Crystal; Symmetry; Case; Theory; Remark; Result
Zn2Cr7Se3S6; P-31m; -; r2SCAN+U; -; "density 4.90 g/cm^3; energy above the lowest-energy combination of other phases 113 meV atom⁻¹; electronic density of states at the Fermi level N(E_F) 0.37 per eV per atom"
magnesium iodide (0001)/SrMg2Bi2(0001) heterojunction; -; -; r2SCAN+rVV10 with HSE06 band edges; -; "VBO (MgI2 relative to SrMg2Bi2) -3.60 eV; CBO (MgI2 relative to SrMg2Bi2) -0.0308 eV"
rhombohedral Hf2AlN; R-3m, #166; partner: Mg(0001); DFT-r2SCAN; -; "W_adh with Mg(0001) (DFT, r²SCAN) 2.79 J m-2; adhesion-to-cohesion ratio for contact with magnesium (0001) at the r²SCAN level 2.28"
triclinic HZO(001) [baddeleyite (001)] with a strontium oxide (100) overlayer; -; -; r2SCAN+rVV10; -; "W_sep 1.62 J m-2; minimum distance across the interface d_min 2.12 Å; interface dipole Δ -2.98 eV"
Mo7C3; P63; -; DFT-r2SCAN; -; "density 9.21 g/cm^3; energy above the lowest-energy combination of other phases 31 meV atom⁻¹; cohesive energy (E_coh) 6.31 eV/atom; electronic density of states at the Fermi level N(E_F) 0.56 per eV per atom"
copper(111) with a ruthenium dioxide (100) overlayer, fit 2; -; -; r2SCAN+rVV10; -; "W_sep 2.03 J m-2; minimum distance across the interface d_min 1.94 Å; junction contact potential 0.817 eV"
tetragonal CsBaZn[B(OH)4]F4; I-4, #82; -; DFT-r2SCAN; -; "misfit strain for the best symmetry-preserving match to Ge(001) 0.9 %; minimum coincidence cell area A_min on Ge(001) (misfit ≤ 2%) 64 Å²; lattice mismatch strain with Ge(001) for the best simple match that retains symmetry 0.9 %; misfit strain for the best simple lattice match to Ge(001) 0.9 %"
cobalt(II) fluoride (100) with a zinc selenide (110) overlayer; -; -; r2SCAN+rVV10; -; "W_sep 0.554 J m-2; minimum distance across the interface d_min 1.96 Å; interface dipole Δ -0.259 eV"
calcium orthostannate (010) with a lead fluoride (110) overlayer; -; -; r2SCAN+rVV10; -; "W_sep 1.74 J m-2; minimum distance across the interface d_min 2.25 Å; interface dipole Δ 1.14 eV"
cadmium metaarsenate (10-10) with a Ta3Al2C(100) overlayer; -; -; r2SCAN+rVV10; -; "minimum distance across the interface d_min 1.78 Å; interface dipole Δ -2.22 eV"
germanium(110) with a niobium disilicide (10-10) overlayer, fit 2; -; -; r2SCAN+rVV10; -; "minimum distance across the interface d_min 2.49 Å; interface dipole Δ -1.06 eV"
Fm-3m KF(100) on Fd-3m La2Zr2O7(110); -; -; r2SCAN+rVV10; -; "W_sep 0.647 J m-2; minimum distance across the interface d_min 2.20 Å; interface dipole Δ -1.11 eV"
hexagonal gallium nitride (0001)A with an aluminum nitride (0001)B overlayer, fit 3; -; -; r2SCAN+rVV10; -; "W_sep 6.26 J m-2; minimum distance across the interface d_min 1.92 Å; interface dipole Δ -0.806 eV"
monoclinic zirconia(110) contacted by iridium oxide (101); -; -; r2SCAN+rVV10 with HSE06 band edges; this method failed a lab check: a barrier's change between two metals on one substrate; "Schottky barrier Φ_n 2.56 eV; Schottky barrier Φ_p 2.64 eV"
rhodium ditelluride–1L hafnium disulfide interface; -; -; r2SCAN+rVV10; -; "unrelaxed interfacial cleavage energy 0.268 J m-2; interlayer distance 3.36 Å; contact work function 5.18 eV; vacuum level shift on adding the 2D layer 0.0406 eV"
cadmium sulfide (10-10) with a niobium disilicide overlayer; -; -; DFT-r2SCAN; -; specific interfacial energy 1.51 J m-2
Cmcm MgTi2O5(023) on C2/m AlNbO4(001); -; -; r2SCAN+rVV10 with HSE06 band edges; -; "VBO (MgTi2O5 relative to AlNbO4) -0.290 eV; CBO (MgTi2O5 relative to AlNbO4) -0.955 eV"
tetragonal TiW2C; P4/nmm, #129; -; DFT-PBEsol; -; V/N 13.2 A^3/atom
Fm-3m LiF(100) on Aem2 Bi2TeO5(100); -; -; r2SCAN+rVV10 with HSE06 band edges; -; "VBO (LiF relative to Bi2TeO5) -2.90 eV; CBO (LiF relative to Bi2TeO5) 5.86 eV"
I23 Bi12GeO20(110) on I23 Bi12SiO20(110); -; -; r2SCAN+rVV10 with HSE06 band edges; -; "VBO (Bi12GeO20 relative to Bi12SiO20) -0.0212 eV; CBO (Bi12GeO20 relative to Bi12SiO20) -0.0201 eV"
Ta on Ga2AsP(110); -; -; r2SCAN with HSE06 band edges; "this method failed a lab check: a barrier's change between two contacts on one III–V crystal; this method failed a lab check: a barrier's change between two nitrides or other such compounds on Si or Ge"; "Schottky barrier Φ_n 1.39 eV; Schottky barrier Φ_p 0.415 eV"
NiSi3P4(102) contacted by iridium(111); -; -; r2SCAN+rVV10 with HSE06 band edges; this method failed a lab check: a barrier's change between two metals on one substrate; "Schottky barrier Φ_n 0.399 eV; Schottky barrier Φ_p 0.514 eV"
dicalcium nitride–1L α-In2Se3 (tetrahedral indium down) interface; -; -; r2SCAN+rVV10; the sheet didn't stay whole; "unrelaxed interfacial cleavage energy 3.10 J m-2; interlayer distance 2.29 Å; contact work function 3.63 eV; vacuum level shift on adding the 2D layer 2.09 eV"
germanium(111) with a magnesium iodide (0001) overlayer; -; -; r2SCAN+rVV10; -; minimum distance across the interface d_min 3.78 Å
P63/mmc Ru(10-10) on I4/mmm Cs2HgO2(001); -; -; r2SCAN+rVV10 with HSE06 band edges; this method failed a lab check: a barrier's change between two metals on one substrate; "Schottky barrier Φ_n 1.55 eV; Schottky barrier Φ_p 1.85 eV"
tin dioxide (100) with a Ti3AlN(110) overlayer; -; -; r2SCAN+rVV10; this method failed a lab check: work of separation; W_sep 4.85 J m-2
barium sulfide (100)/CaMg2As2(0001) heterojunction; -; -; r2SCAN+rVV10 with HSE06 band edges; -; "VBO (BaS relative to CaMg2As2) -1.73 eV; CBO (BaS relative to CaMg2As2) -0.512 eV"
strontium fluoride (110)/magnesium heptaboride (001) heterojunction, fit 2; -; -; r2SCAN+rVV10 with HSE06 band edges; -; "VBO (SrF2 relative to MgB7) -5.15 eV; CBO (SrF2 relative to MgB7) 1.77 eV"
scandium fluoride (100) contacted by LaMg3(100); -; -; r2SCAN+rVV10 with HSE06 band edges; this method failed a lab check: a barrier's change between two metals on one substrate; "Schottky barrier Φ_n 1.03 eV; Schottky barrier Φ_p 7.76 eV"
lithium chloride (100) with a Cu3Al(001) overlayer; -; -; r2SCAN+rVV10; this method failed a lab check: work of separation; W_sep 0.374 J m-2
B4C; C2; -; r2SCAN+rVV10; -; V/N 7.2 A^3/atom
Zn0.75Mg0.25Se/In0.3125Ga0.6875P on Ge(110); -; -; HSE06 + spin-orbit coupling; this method failed a lab check: barrier for electrons; CBO (In0.3125Ga0.6875P relative to Zn0.75Mg0.25Se) 0.0520 eV